Calculated properties

Formula & Space group & Case & Method & Result \\
\hline
MoH & P4$_2$/mmc & - & PBE & a-axis lattice constant 2.962 Å; lattice constant c 4.335 Å \\
tetragonal scheelite BiVO$_4$ & - & point defect Cl$_{O}$, doped with 6.25% chlorine & r2SCAN & a-axis lattice constant 5.266 Å; lattice constant c 11.87 Å; average distance from the dopant site to its nearest neighbor 2.343 Å; ΔV$_{atom}$/V$_{atom}$ 7.946 % \\
MoS2 & - & Sb substituting for Mo in a sheet, 1 in 12 & PBE & a-axis lattice constant 3.244 Å; geometric thickness (center to center of the outermost atoms) 3.126 Å; mean dopant–neighbour distance over the 6 closest atoms 2.591 Å; relative change in area per atom 3.936 % \\
Hf2ZrS3Se3 & P3m1 & As substituting for S (site 3 of 3), 1 in 12 & PBE+D3(BJ) & a-axis lattice constant 3.669 Å; lattice constant c 17.59 Å; mean dopant–neighbour distance over the 3 closest atoms 2.678 Å; ΔV$_{atom}$/V$_{atom}$ -0.807 % \\
TaW & Cmmm & - & PBE & a-axis lattice constant 3.242 Å; b-axis length 4.622 Å; lattice constant c 4.549 Å; calculated density 17.77 g/cc; ⟨d$_{NN}$⟩ 2.793 Å; minimum distance between any two atoms 2.793 Å \\
BaSrBiCl & P4/mmm & - & PBEsol & a-axis lattice constant 4.667 Å; lattice constant c 6.723 Å \\
cristobalite-like BPO$_4$ & - & point defect Si$_{P}$, substitution level 1/5 & r2SCAN & a-axis lattice constant 4.382 Å; lattice constant c 6.758 Å; mean dopant–neighbour distance over the 4 closest atoms 1.613 Å; ΔV$_{atom}$/V$_{atom}$ 2.717 % \\
Zr2TiN3 & P-3m1 & Hf substituting for Zr, 25% Hf & PBEsol & a-axis lattice constant 3.144 Å; lattice constant c 7.654 Å \\
LaSi$_2$TaO$_8$ & I$\bar{4}$m2 & - & PBEsol & a-axis lattice constant 6.864 Å; lattice constant c 5.987 Å; calculated density 5.934 g/cc; ⟨d$_{NN}$⟩ 1.744 Å; minimum distance between any two atoms 1.635 Å \\
Zr$_2$FeCo$_3$ & R$\bar{3}$m & - & PBE & a-axis lattice constant 4.971 Å; lattice constant c 11.75 Å \\
ScIn$_2$AlO$_6$ & R3 & - & PBEsol & a-axis lattice constant 5.275 Å; lattice constant c 13.99 Å; calculated density 5.876 g/cc; ⟨d$_{NN}$⟩ 1.985 Å; In–neighbour distance averaged over the 6 closest atoms 2.200 Å \\
full-Heusler TiFe$_2$Sn & - & point defect Co$_{Fe}$, doped with 25% cobalt & PBEsol & a-axis lattice constant 5.973 Å; mean dopant–neighbour distance over the 8 closest atoms 2.586 Å; ΔV$_{atom}$/V$_{atom}$ 0.624 % \\